Formula & Symmetry & System & Theory & Cell volume per atom [A^3/atom] \\
\hline
Ca$_{3}$Tl$_{3}$SeS$_{2}$Cl$_{3}$ & Cm & +1% uniaxial strain along [100] & r²SCAN+rVV10 & 28.2 \\